{"compound": "chalcopyrite CuBS₂", "method": "the study of doping limits (r2SCAN, against HSE06's band edges)", "n-type Fermi-level limit below EC [eV]": 1.49, "p-type pinning energy relative to the VBM [eV]": -0.72, "larger of the doping-limit offsets EC − E_lim(n) and E_lim(p) − EV [eV]": 1.49}
{"compound": "MgSb₄Te₇", "space_group": "P3̄m1", "system": "(0001) surface", "method": "r2SCAN+rVV10", "surface formation energy [J/m2]": 0.2}
{"compound": "Nb6IrGa", "space_group": "Pm-3", "system": "(321) surface", "method": "r2SCAN", "E_vac − EF [eV]": 3.9}
{"compound": "Bi₁₂CoTa₃O₂₈", "space_group": "P1", "method": "r2SCAN", "enthalpy of formation [eV/atom]": -1.7}